{"formula": "O6 Po1 Pt1 Sr1", "sg": "P312", "xc": "rMS-RPBEl", "mean electron mass [electron masses]": 1.05}
{"formula": "Li2AgPSe4", "sg": "I-42m", "xc": "rMGGAC", "mean electron mass [electron masses]": 0.62}
{"formula": "LiCrBr4", "sg": "P2/m", "xc": "HISS", "remark": "doubtful", "mean electron mass [electron masses]": 1.05}
{"formula": "Ag2 Al1 Ga1 S1 Se3", "sg": "P1", "xc": "BEEF-vdW", "mean electron mass [electron masses]": 0.14}
{"formula": "Cd4HfSn3O12", "sg": "P-1", "xc": "PBEsol", "mean electron mass [electron masses]": 0.20}
{"formula": "As4 Ga4 In1 P1", "sg": "Imm2", "xc": "PBEsol+D3", "mean electron mass [electron masses]": 0.03}
{"formula": "Fe1 Ge1 O1 Se1", "sg": "Pca2₁", "xc": "r²SCAN+rVV10", "remark": "not the ground state", "mean electron mass [electron masses]": 0.88}
{"formula": "AgZnPO4", "sg": "I-4", "xc": "HSEsol", "mean electron mass [electron masses]": 0.45}
{"formula": "Ag1 F5 Mg1 Zn1", "sg": "Cmc2₁", "xc": "PBEsol", "mean electron mass [electron masses]": 0.49}
{"formula": "FrMnBr3", "sg": "P63/mmc", "xc": "HSE12s", "remark": "not the ground state", "mean electron mass [electron masses]": 0.29}
{"formula": "Mg2 O1 S4 Zn3", "sg": "C2", "xc": "r2SCAN", "mean electron mass [electron masses]": 0.24}
{"formula": "Al4PAs3", "sg": "P3m1", "xc": "SCAN+rVV10", "mean electron mass [electron masses]": 0.35}